Computed values

Task: estimate the DD-PBE0 on HSE06 geometries result for a Be-for-Zr substitution in monoclinic ZrO₂ (defect charge -1, electron spin 1/2, point symmetry ~C1) (remark: this charge is never the stable one).
Answer: total spin population on the Be atoms 0.00 electrons, total spin population on the O atoms 1.03 electrons and total spin population on the Zr atoms -0.03 electrons

Task: estimate the DD-PBE0 on HSE06 geometries result for Be on Ga's site next to Fe on Ga's site in wurtzite GaN [P63mc] (charge 0, spin 3, about C1 symmetry) (remark: a state with opposed spins is lower; not HSE06's ground state).
Answer: total spin population on the Be atoms 0.02 electrons, total spin population on the Fe atoms 4.08 electrons, total spin population on the Ga atoms 0.10 electrons and total spin population on the N atoms 1.80 electrons

Task: estimate the r2SCAN on HSE06 geometries result for Be on Si's site next to Sc on Si's site in 4H-SiC [P63mc] (4H polytype, charge -2, spin 1/2, on the hexagonal site of Si and the quasi-cubic site of Si, about Cs symmetry).
Answer: total spin population on the Be atoms 0.00 electrons, total spin population on the C atoms 0.86 electrons, total spin population on the Sc atoms 0.11 electrons and total spin population on the Si atoms 0.03 electrons